Computed values

Crystal, Case, Theory, Remark, "H(298 K) − ΣH(free reactants, 298 K) [kJ/mol]"
product-side complex of the gas-phase protolysis Hf(N(CH3)2)4 + HI = Hf(N(CH3)2)3I + HN(CH3)2, spin singlet, PW6B95-D3(BJ)//ωB97X-D3(BJ), not checked against measurements, -178.1
product complex of the gas-phase ligand exchange Ir(acac)(cod) + BCl3 → Ir(cod)Cl + BCl2OC(CH3)(CHC(CH3)(O)), "singlet; acac: acetylacetonate, cod: 1,5-cyclooctadiene", ωB97M-V//ωB97X-D3(BJ), not checked against measurements, -145.1
the product complex of the gas-phase protolysis Mo((CH3)3CN)2(N(CH3)2)2 + CH3CH(CH3)OH → Mo(CH3CH(CH3)O)((CH3)3CN)2(N(CH3)2) + HN(CH3)2, singlet, PW6B95-D3(BJ)//ωB97X-D3(BJ), not checked against measurements, -69.9
an intermediate of the gas-phase ligand exchange Co(Me-amd)2 + BH3 → CoH(Me-amd) + BH2N(C(CH3)(NCH3))(CH3), "quartet, with both the old and the new bonds; Me-amd: N,N'-dimethylacetamidinate", r2SCAN-D4//ωB97X-D3(BJ), not checked against measurements, -245.2
intermediate of the gas-phase ligand exchange Rh(Me-amd)(CO)2 + AlCl3 → RhCl(CO)2 + Al(Me-amd)Cl2, "singlet, with both the old and the new bonds; Me-amd: N,N'-dimethylacetamidinate", r2SCAN-D4//ωB97X-D3(BJ), not checked against measurements, -171.7
intermediate in the gas-phase formation of RuH3(SiHCl2)(PF3)3 from RuH2(PF3)3 and SiH2Cl2 via oxidative addition, "2S+1 = 1, both reactant-side and product-side bonds present", PBE0-D3(BJ)//ωB97X-D3(BJ), not checked against measurements, -141.9
InF3···(CH3)2NNH2 reactant complex on the gas-phase protonolysis pathway to In(CH3N(CH3)NH)F2 + HF, spin singlet, ωB97M-V//ωB97X-D3(BJ), not checked against measurements, -158.5
exit-channel complex of the gas-phase IrCl3 + Al(C2H5)3 → Ir(C2H5)Cl2 + Al(C2H5)2Cl ligand exchange, multiplicity = 3, r2SCAN-D4//ωB97X-D3(BJ), not checked against measurements; strong spin-orbit coupling is left out, -291.0
exit-channel complex of the gas-phase RuOF4 + AlH(CH3)2 → RuH(O)F3 + Al(CH3)2F ligand exchange, spin singlet, r2SCAN-D4//ωB97X-D3(BJ), not checked against measurements, -330.3
the reactant complex of the gas-phase ligand exchange Ta((CH3)3CN)(N(CH3)2)3 + AlH(CH3)2 → TaH((CH3)3CN)(N(CH3)2)2 + Al(N(CH3)2)(CH3)2, singlet, ωB97M-V//ωB97X-D3(BJ), not checked against measurements, -159.8
the product complex of the gas-phase ligand exchange Ni(dmap)2 + SiH(CH3)3 → NiH(dmap) + Si(CH3)3(OCH(CH2N(CH3)2)(CH3)), singlet; dmap: 1-dimethylamino-2-propoxide, PW6B95-D3(BJ)//ωB97X-D3(BJ), not checked against measurements, -36.8
product complex of the gas-phase abstraction Rh(Me-amd)(CO)2 + O → Rh(CH3NC(CH2)NCH3)(CO)2 + OH, "triplet; Me-amd: N,N'-dimethylacetamidinate", ωB97M-V//ωB97X-D3(BJ), not checked against measurements, -125.6
reactant complex (RC) of the protolysis RuCl4(g) + N2H4(g) → Ru(NH2NH)Cl3(g) + HCl(g), spin singlet, PBE0-D3(BJ)//ωB97X-D3(BJ), not checked against measurements; a ground state's spin is unsure, -126.3
intermediate complex in the ligand exchange IrHF5 + AlH3 → IrH2F4 + AlH2F in the gas phase, "quartet state, no reacting bonds besides the old Ir-F and the new Al-F", r2SCAN-D4//ωB97X-D3(BJ), not checked against measurements; strong spin-orbit coupling is left out, -230.9
association complex formed by InHF2 and AlH3 in the gas phase before they exchange ligands to yield InH2F and AlH2F, spin singlet, PBE0-D3(BJ)//ωB97X-D3(BJ), not checked against measurements, -75.8
product complex of the gas-phase ligand exchange Ti(N(CH3)2)2Cl2 + SiH2Cl2 → Ti(N(CH3)2)Cl3 + SiH2ClN(CH3)2, spin singlet, ωB97M-V//ωB97X-D3(BJ), not checked against measurements, -60.1
TaBr4···GeH3Br product complex formed by gas-phase abstraction from TaBr5 by GeH3, 2S+1 = 2, PW6B95-D3(BJ)//ωB97X-D3(BJ), not checked against measurements; strong spin-orbit coupling is left out, -103.6
exit-channel complex of the gas-phase SiF3CH2CH3 + Zn(C2H5)2 → SiF2(CH2CH3)2 + Zn(C2H5)F ligand exchange, spin singlet, ωB97M-V//ωB97X-D3(BJ), not checked against measurements, -5.7
exit-channel complex of the gas-phase ZrH3F + SiH4 → ZrH4 + SiH3F ligand exchange, spin singlet, r2SCAN-D4//ωB97X-D3(BJ), not checked against measurements, 53.3
reactant complex of the gas-phase ligand exchange ScCp2Cl + Al(CH3)3 → Sc(CH3)CpCl + Al(CH3)2Cp, spin singlet, r2SCAN-D4//ωB97X-D3(BJ), not checked against measurements, -112.9
reactant complex of the gas-phase protolysis Ru(Me-amd)2(CO)2 + (CH3)3CNH2 → Ru((CH3)3CNH)(Me-amd)(CO)2 + HMe-amd, "singlet; HMe-amd: N,N'-dimethylacetamidine, Me-amd: N,N'-dimethylacetamidinate", PW6B95-D3(BJ)//ωB97X-D3(BJ), not checked against measurements, -29.1
the product complex of the gas-phase ligand exchange Ru(acac)2(CO)2 + Al(CH3)2Cl → Ru(acac)Cl(CO)2 + Al(acac)(CH3)2, singlet; acac: acetylacetonate, ωB97M-V//ωB97X-D3(BJ), not checked against measurements, -116.3
reactant complex of the gas-phase oxidative addition Cu(acac) + H2O → CuH(acac)(OH), singlet; acac: acetylacetonate, ωB97M-V//ωB97X-D3(BJ), not checked against measurements, -65.0
the product complex of the gas-phase protolysis Cu(dmap)2 + HCOOH → Cu(HCOO)(dmap) + Hdmap, "doublet; Hdmap: 1-dimethylamino-2-propanol, dmap: 1-dimethylamino-2-propoxide", PW6B95-D3(BJ)//ωB97X-D3(BJ), not checked against measurements, -105.8
exit-channel complex of the gas-phase In(CH3)F2 + Al(CH3)3 → In(CH3)2F + Al(CH3)2F ligand exchange, spin singlet, r2SCAN-D4//ωB97X-D3(BJ), not checked against measurements, -326.7
intermediate of the gas-phase ligand exchange Zr(N(CH3)2)4 + AlCl3 → Zr(N(CH3)2)3Cl + Al(N(CH3)2)Cl2, off-path singlet with both the original and the newly formed bonds, PBE0-D3(BJ)//ωB97X-D3(BJ), not checked against measurements, -215.4
post-reaction complex of the gas-phase protolysis V(N(CH3)2)4 + N2H4 → V(N(CH3)2)3(NH2NH) + HN(CH3)2, 2S+1 = 2, PW6B95-D3(BJ)//ωB97X-D3(BJ), not checked against measurements, -28.7
association complex formed by MoH2Cl2 and BH3 in the gas phase before they exchange ligands to yield MoH3Cl and BH2Cl, multiplicity = 3, r2SCAN-D4//ωB97X-D3(BJ), not checked against measurements, -171.6